DFT results

BaYGe2 (Cmcm, No. 63) by DFT (r2SCAN) => density of states within about 0.2 eV of the Fermi level 0.690 states/eV per atom
PtPdCu3 (Imm2, No. 44), constrained to the PtPdNi3 lattice by DFT (r2SCAN) => density of states within about 0.2 eV of the Fermi level 0.471 states/eV per atom
Rh2CoPtAl4 (R-3m, No. 166) by DFT (LDA) => density of states within about 0.2 eV of the Fermi level 0.615 states/eV per atom, spin polarisation near the Fermi level 8.66 %, largest spin moment on one atom 0.422 μB
ZrTa5C4 (P3m1, No. 156) by DFT (r2SCAN) => density of states within about 0.2 eV of the Fermi level 0.540 states/eV per atom
V3C (Pmmn, No. 59) by DFT (PBEsol) => density of states within about 0.2 eV of the Fermi level 0.604 states/eV per atom, energy relative to the Cmcm structure 50.07 meV/atom
La2ScO2 (I4/mmm, No. 139) by HSEsol+SOC (remark: doubtful: the k-mesh, or the interpolation on it, may be too coarse) => density of states within about 0.2 eV of the Fermi level 0.566 states/eV per atom
Ti4PtGa (I422, No. 97), constrained to the Zr4PtGa lattice by DFT (r2SCAN) => density of states within about 0.2 eV of the Fermi level 1.765 states/eV per atom
Sc3N (R-3c, No. 167), -1.5% biaxial strain parallel to (10-10) by TPSS => density of states within about 0.2 eV of the Fermi level 1.290 states/eV per atom
VSn2Se6 (C2/m, No. 12), +1% axial strain in the [010] direction by vdW-DF-C09 => density of states within about 0.2 eV of the Fermi level 0.546 states/eV per atom, spin polarisation near the Fermi level 73.85 %, largest spin moment on one atom 1.293 μB
LaNiO2 (P4/mmm, No. 123), at 15 GPa by hybrid DFT (HSE06) => density of states within about 0.2 eV of the Fermi level 0.075 states/eV per atom, spin polarisation near the Fermi level 74.99 %, largest spin moment on one atom 0.981 μB
Cu2CrBr6 (R3, No. 146), constrained to the Cu2CrCl6 lattice by optPBE-vdW => density of states within about 0.2 eV of the Fermi level 0.606 states/eV per atom, spin polarisation near the Fermi level 62.88 %, largest spin moment on one atom 2.837 μB
Al2Cu (P-3m1, No. 164) by hybrid DFT (HSE06) => density of states within about 0.2 eV of the Fermi level 0.245 states/eV per atom